r²SCAN+rVV10 gives P21/c Hf0.5Zr0.5O2 co-doped with 12.5% La and 6.25% Si on the cation sublattice, charge-compensated by vacancies on 3.12% of O sites (stress-free, one quasi-random Hf13Zr13La4Si2O62 cell) a tr(ε^S)/3 (static, relative) of 19.4, a lowest eigenvalue of the clamped static dielectric tensor of 17.3, an intermediate principal low-frequency dielectric constant at constant strain, ionic plus electronic of 19.4 and a maximum principal static dielectric constant, strain-clamped of 21.5. DFT-PBEsol predicts that NiAl (Pm-3m) (in compression along [111], other stresses relaxed) (remark: past the first instability in r2SCAN) has a compressive true stress σ_true at 12% compressive strain of 65.8 GPa, a compressive true stress σ_true at 14% compressive strain of 84.6 GPa, a compressive true stress σ_true at 16% compressive strain of 106.2 GPa, a compressive true stress σ_true at 18% compressive strain of 131.1 GPa, a compressive true stress σ_true at 20% compressive strain of 159.9 GPa and a compressive true stress σ_true at 22% compressive strain of 193.3 GPa. r²SCAN on HSE06 geometries predicts that the (B(Si)–C(N)) defect complex in β-Si3N4 (charge +1, spin 1/2, on the N site with 3 Si at a mean 1.73 Å, about C1 symmetry, nucleus: Si with 4 N at 1.70 to 1.91 Å, 2.71 Å from the atom with the most spin) (remark: the isotropic part lacks core polarization) has an isotropic HFCC of ²⁹Si of -21.6 MHz and a ²⁹Si anisotropic hyperfine parameter b (with A∥ = a + 2b) of -2.14 MHz. r²SCAN+rVV10//rev-vdW-DF2 predicts that Al/Co-terminated CoAl(110) with adsorbed AlCl (remark: the same calculation in rev-vdW-DF2 missed its lab check on binding energies; the slab's lower magnetic state isn't used) has a harmonic Gibbs free energy of adsorption at 10 Pa and 200 °C of -2.35 eV, a harmonic Gibbs free energy of adsorption at 10 Pa and 300 °C of -2.12 eV and a harmonic Gibbs free energy of adsorption at 10 Pa and 400 °C of -1.88 eV. LAK ΔSCF on r²SCAN geometries gives an O atom (bonded to 2 W at 2.15 to 2.16 Å and 2 Hf at 2.21 to 2.35 Å; 1.6 Å into the amorphous HfO2 from the electrode's outer plane) in a stack of amorphous HfO2 between W(110) electrodes with 6.2 more O per nm² (remark: atoms' shifts narrowly missed their lab check; one small model of the interface; the stack has a lower, rebuilt form; the oxide's binding energies are probably too high) a Fermi-level-referenced O 1s binding energy (calibrated with one measured line) of 530.65 eV. r²SCAN + harmonic transition-state theory predicts that an O vacancy near the interface of amorphous Al2O3 on amorphous InGaZnO4 (0.6 Å into the amorphous Al2O3 from interface 1, total charge +2, reaction: H in the O vacancy + H on a nearby anion → the vacancy + H2) (remark: one path at one site in one model; only H's modes are counted; no tunnelling; not checked against measurements) has a H/D KIE for the forward step at 125 °C of 3.5, a H/D KIE for the forward step at 400 °C of 2.3, a ratio of reverse rate constants for H and D, k_r(H)/k_r(D), at 125 °C of 2.1 and a ratio of reverse rate constants for H and D, k_r(H)/k_r(D), at 400 °C of 2.0. DFT-PBEsol predicts that diffusion of interstitial F in monoclinic HfO2 (path: the lowest for long-range travel within one plane, charge -1) (remark: not checked against measurements) has a ΔP_min, lowest principal value of the transition-state elastic dipole tensor less the orientational average of the ground-state one (P > 0 for expansion) of 6.1 eV, a middle principal value of the elastic dipole difference between the transition state and the orientational average of the ground state, positive for expansion of 13.7 eV and a largest eigenvalue of ΔP_ij = P_ij(saddle) − ⟨P_ij(ground state)⟩ averaged over orientations (positive for lattice expansion) of 19.1 eV. HSE06 at r²SCAN's lattice predicts that the (H(i)–O(i)) defect complex in alpha-quartz SiO2 (P3_221) (charge +1, C1 symmetry, local vibrational mode: the 3rd highest of 3, mainly a stretch of O-O, in a phonon gap) (remark: its lab check passed, but had no case like this; may lie within the host's longitudinal optical band) has a harmonic wavenumber of 1016 cm^-1. ωB97M-V/SMD//B3LYP-D4 with no outer waters gives the aqueous conversion of [In(HS)(H2O)5]²⁺ (distorted octahedral, singlet) to [In(HS)(H2O)4]²⁺ (trigonal bipyramidal, singlet) (balanced by liquid water; ligand, in any protonation state: sulfide) (remark: not checked against measurements) a standard Gibbs energy difference (products − reactants) at 25 °C of 21.3 kJ mol⁻¹. optB88-vdW//rev-vdW-DF2 gives SiH4 adsorbed on Rh(111) precovered with 1.3 acac per nm² (1.57 nm² cell, acac: acetylacetonate) (remark: the same calculation in rev-vdW-DF2 missed its lab check on clean surfaces; it may split as it lands) an adsorption energy (negative values indicate binding) of -0.25 eV. ωB97M-V/C-PCM//B3LYP-D4 predicts that the aqueous reaction H2O2 + GeH(OH)(GeH3)2 → H2O + Ge(OH)2(GeH3)2 (undissociated molecules at 1 mol/L in pure water, no explicit solvent) (remark: checked against only a few measurements) has a Gibbs free energy change for the reaction at 25 °C of -368.3 kJ mol⁻¹. DFT (r2SCAN) gives the Al-Cl pair (Al on Cu's site and Cl on Cu's site) in Cu (Fm-3m) (108-site supercell, 3.77 Å apart, on lattice sites 3.57 Å apart, sharing 4 host neighbours) a nearest Cl–Cu separation of 2.51 Å and an offset Δr(Cl) from the lattice site of 0.18 Å.